First-principles data

| Formula | Theory | Energy referenced to the starting point [eV] |
|---|---|---|
| HfO2: the (−111) surface of monoclinic HfO2 with 1 C, 1 O and 2 H added, structure b03721 | PBEsol | -0.52 |
| Si: the Si(001) surface with 4 O and 1 H added, structure ec4d06 | PBEsol | -7.04 |
| AlN: AlN with 2 C and 1 H added, structure 7afd7b | r2SCAN | -0.50 |